DFT results

an isolated pair of neutral He and Mn atoms, lowest electronic state found, classical scattering by the repulsive part of the potential, by centre-of-mass energy / scalar-relativistic Hartree-Fock (remark: not checked against measurements) / σ_MT(E = 100 eV) 1.25 Å² / σ_MT(E = 300 eV) 0.571 Å² / σ_MT(E = 1000 eV) 0.222 Å² / σ_MT(E = 3000 eV) 0.0744 Å²
H-terminated GaN(000-1), reaction H(g) + H* → H2(g) (abstraction by a radical) at a surface N atom, 3/4 ML H, 1.05 nm² supercell / r2SCAN+rVV10 (remark: this method missed its lab check on barriers) / activation barrier from the adsorbed state 0.29 eV / E_TS − E(separated reactants) 0.20 eV / barrier for the back reaction of the adsorbed products 0.22 eV / overall activation energy, largest rise from any state to a later one, with desorption included 0.29 eV
β-Ga2O3 in C2/m, vacancy of Ga, charge -1, spin 1, on the Ga site with 4 O at a mean 1.84 Å, about C2h symmetry, nucleus: Ga with 6 O at 1.97 to 2.03 Å, part of the defect, 3.72 Å from the atom with the most spin / r2SCAN on HSE06 geometries (remark: the isotropic part lacks core polarization; in a test radical the isotropic part was over 25% off the all-electron value) / ⁶⁹Ga isotropic hyperfine coupling -4.48 MHz / axial hyperfine coupling constant b of ⁶⁹Ga (with A∥ = a + 2b) 0.38 MHz
bare W(110) versus amorphous SiO2 with 4.1 OH per nm², initial uptake of trimethylaluminium after the inhibitor bis(dimethylamino)dimethylsilane (100 Pa; a layer with a one-molecule gap in each cell wherever it stays), precursor at 10 Pa / transition-state theory on r2SCAN+rVV10 (no better than guessing on published processes) (remark: this method missed its lab check on sticking probabilities; first steps on ideal surfaces, not a film's selectivity; one patch of a glass that a learned potential made; the slab has a lower form; this approach missed its lab check on selectivity; uptake on SiO2 may be too high; uptake on W(110) may be too high) / base-10 logarithm of the uptake rate on W(110) relative to SiO2 at 150 °C 0.4 / base-10 logarithm of the uptake rate on W(110) relative to SiO2 at 250 °C 1.1 / base-10 logarithm of the uptake rate on W(110) relative to SiO2 at 350 °C 1.6